Computed values

## diffusion of the interstitial H along the coincidence interface of RuAl(110) with O-terminated α-quartz SiO2(0001), near-coincidence 10:6 cell, rotated through 0°, SiO2 layer under 1.1% and -1% in-plane strain
RPBE results
remark: the same calculation in r2SCAN missed its lab check; an idealized interface; some host atoms leave their sites in the lowest form; not relaxed in its magnetic state; the interface was relaxed in a higher electronic state
energy of the defect at the boundary minus that of the same defect in bulk RuAl: -1.05 eV